{"compound": "tetragonal GaIn₅P₆", "space_group": "No. 115", "system": "neutral point defect Ga(In) (site 1 of 3), relative to the pure elements, supercell of 24 atoms", "method": "MACE-MPA-0+D3(BJ) (machine-learned potential)", "E_f [eV]": -0.34}
{"compound": "chalcopyrite MgP₂Si", "space_group": "No. 122", "system": "neutral point defect V(Si), relative to the pure elements, supercell of 32 atoms", "method": "DFT (r2SCAN)", "remark": "doubtful: it includes the strain energy of another functional's geometry", "E_f [eV]": 4.56}
{"compound": "trigonal C₃NbTa₂", "space_group": "No. 164", "system": "neutral point defect V(C) (next to 6 Ta), relative to the pure elements, supercell of 24 atoms", "method": "DFT (r2SCAN)", "E_f [eV]": 0.89}
{"compound": "NbPS", "space_group": "Immm", "system": "neutral P vacancy, 30-atom cell, from the pure elements", "method": "DFT (PBE)", "remark": "doubtful: it includes the strain energy of another functional's geometry", "E_f [eV]": 1.19}
{"compound": "MgCr2O4", "space_group": "I41/amd", "system": "neutral Mg vacancy, 28-atom cell, from the pure elements", "method": "DFT (PBE)", "E_f [eV]": 5.14}
{"compound": "trigonal Hf₂N₆Nb₃W", "space_group": "No. 156", "system": "neutral point defect V(W), relative to the pure elements, supercell of 48 atoms", "method": "PET-OMat-S (machine-learned potential)", "E_f [eV]": -1.00}
{"compound": "2H-MoS₂", "space_group": "No. 194", "system": "neutral point defect Liᵢ, sulfur-rich, 24 atoms/cell", "method": "DFT (LDA)", "remark": "doubtful: it includes the strain energy of another functional's geometry", "E_f [eV]": -0.78}
{"compound": "monoclinic AlGa₄InN₆", "space_group": "No. 8", "system": "neutral point defect Oᵢ, relative to the pure elements, supercell of 36 atoms", "method": "SevenNet-l3i5 (machine-learned potential)", "remark": "doubtful", "E_f [eV]": 1.16}
{"compound": "rhombohedral Al₄CuPt₃", "space_group": "No. 146", "system": "neutral point defect V(Al) (next to 2 Cu and 5 Pt), relative to the pure elements, supercell of 32 atoms", "method": "DFT (PBEsol)", "E_f [eV]": 1.72}
{"compound": "diamond cubic Si", "system": "neutral point defect Liᵢ, relative to the pure elements, supercell of 54 atoms", "method": "rSCAN", "remark": "doubtful: it includes the strain energy of another functional's geometry", "E_f [eV]": 0.39}
{"compound": "Ta2VB6", "space_group": "R-3m", "system": "neutral B interstitial, 36-atom cell, from the pure elements", "method": "r2SCAN+SOC", "remark": "doubtful: it includes the strain energy of another functional's geometry", "E_f [eV]": 5.70}
{"compound": "WMo3S6Se2", "space_group": "Cm", "system": "neutral S vacancy (site 2 of 6), 24-atom cell, from the pure elements", "method": "r2SCAN+D3(BJ)", "E_f [eV]": 3.58}
{"compound": "cubic MnNi₆Se₈", "space_group": "No. 225", "system": "neutral point defect V(Se) (6-fold site), relative to the pure elements, supercell of 30 atoms", "method": "MACE-MPA-0 (machine-learned potential)", "E_f [eV]": 1.76}
{"compound": "trigonal Ag₅O₆Pb₂", "space_group": "No. 162", "system": "neutral point defect Ag(Pb), relative to the pure elements, supercell of 26 atoms", "method": "SCAN", "remark": "doubtful: it includes the strain energy of another functional's geometry", "E_f [eV]": 3.28}
{"compound": "monoclinic F₆LuY", "space_group": "No. 10", "system": "neutral point defect V(Y), relative to the pure elements, supercell of 32 atoms", "method": "SevenNet-l3i5 (machine-learned potential)", "E_f [eV]": 18.22}
{"compound": "NaBr", "space_group": "R-3m", "system": "neutral Na vacancy, under +1.5% of biaxial strain in the (111) plane, 32-atom cell, Br-rich", "method": "PBE+D3(BJ)", "remark": "doubtful: it includes the strain energy of another functional's geometry", "E_f [eV]": 0.99}